Calculated properties

Within rev-vdW-DF2, the breakup of surface-bound Ir(CH2CHCH2)(CO)3 into adsorbed Ir(CO)3 and CH2CHCH2 fragments on the (111) face of iridium already carrying 5.6 CO per square nanometer (in-plane cell area 1.61 nm²) (remark: the barrier may be far too high, as the path may not begin at the reactant's lowest pose) is found to have a length of the breaking Ir-C bond in the transition state of 2.59 Å, an absolute value of the transition-state imaginary frequency, frozen slab of 181 cm⁻¹, a Bader charge on the adsorbate in the transition state (net) of -0.31 e and a zero-point energy correction to the forward activation energy of -0.05 eV.